r2SCAN+rVV10 predicts that the etch step SF6(g) → F (on 1 Zr) + F (on 2 Zr) + SF4 (on 1 Zr), where the SF4 is held only through its F, with no bond from its S to the surface (SF6 breaking its S-F bond) on ZrO2(-111) (monoclinic phase, bare surface) (1.33 nm² slab cell) (remark: its electronic state is in doubt) has a net Bader charge on the reacting Zr atom at the saddle point of 2.65 e, a net Bader charge on the reacting O atom at the saddle point of -1.12 e, a net Bader charge on the reacting S atom at the saddle point of 2.93 e and a net Bader charge on the reacting F atom at the saddle point of -0.65 e.